Computed values

a-SiO₂ (4.1 OH/nm²), band of the O-H stretch of hydrogen-bonded OH bonded to Si (the higher in wavenumber of 2 such; one mode per cell) at the reacting site before the step O-H* + SiMe3(NMe2) → O-SiMe2(NMe2)* + CH4, computational cell 1.5 nm² in area
functional: rev-vdW-DF2
remark: such values missed their lab check in r2SCAN+rVV10; one small patch, and a learned potential made the glass
harmonic wavenumber: 3445 1/cm

diamond cubic Si, substitutional C impurity complexed with a H interstitial defect, charge -1, C3v symmetry, local vibrational mode: the highest of 4, mainly a stretch of C-H
functional: HSE06 at r2SCAN's lattice
remark: rough, as the stretch pulls hard on its neighbours
harmonic wavenumber for a supercell of 64 lattice sites with single-k-point sampling: 2390 1/cm

β-Si₃N₄(0001) with 6.0 NH₂/nm² and 6.0 NH/nm², gain peak (mostly the antisymmetric N-H stretch of hydrogen-bonded NH2 bonded to Si) in the infrared difference spectrum (after less before, reacting groups only, field normal to the surface, 20 cm-1 line width) of the step N-H* + HfCp(NMe2)3 → N-Hf(C5H5)(NMe2)2* + HNMe2, computational cell 1.5 nm² in area
functional: r2SCAN+rVV10
remark: such values missed their lab check in r2SCAN+rVV10; the product may have lower forms
harmonic wavenumber: 3560 1/cm

otherwise H-terminated Ge(110), band of the Si-H stretch of SiH2 bonded to Ge and Si (2 modes per cell) at the reacting site after the step Si2H6(g) → Si2H5* + H* (at two bonded surface atoms (bare Ge and bare Ge)), computational cell 1.4 nm² in area
functional: PBEsol
remark: the product may have lower forms
intensity-weighted mean harmonic frequency: 2097 1/cm

baddeleyite-type HfO₂, Si-for-Hf substitution complexed with a Hf vacancy, charge -4, C1 symmetry, local vibrational mode: the highest of 3
functional: RPBE at r2SCAN's lattice
remark: its lab check passed, but had no case like this
harmonic wavenumber: 1084 1/cm

H-covered In0.5Ga0.5P(001)-2×2, band of the wag of PH2 bonded to P (one mode per cell) at the reacting site after the step PH3(g) + H* → PH2* + H2(g) (at a surface P atom; with one H on each dimer), computational cell 1.3 nm² in area
functional: r2SCAN+rVV10
remark: the product may have lower forms
harmonic wavenumber: 716 1/cm
harmonic wavenumber after deuteration (H → D): 534 1/cm

hydroxylated α-Al2O3(0001), with 15.3 bridging OH per nm², band of the bend of CH bonded to two C and Hf (mixed with the C-C stretch of CH bonded to two C and Hf; the 4th highest in wavenumber of 8 such; 3 modes per cell) at the reacting site after the step O-H* + Hf(MeCp)2Me(OMe) → O-Hf(MeCp)2(OMe)* + CH4, 1.4 nm² cell
functional: rev-vdW-DF2
remark: such values missed their lab check in r2SCAN+rVV10; the product may have lower forms
intensity-weighted mean harmonic frequency: 1044 1/cm

clean Si0.75Ge0.25(001)-2×1, band of the antisymmetric deformation of GeH3 bonded to Si (2 modes per cell) at the reacting site after the step GeH4(g) → GeH3* + H* (at the two atoms of one dimer (bare Si and bare Si)), computational cell 2.4 nm² in area
functional: rev-vdW-DF2
remark: the product may have lower forms
intensity-weighted mean harmonic frequency: 844 1/cm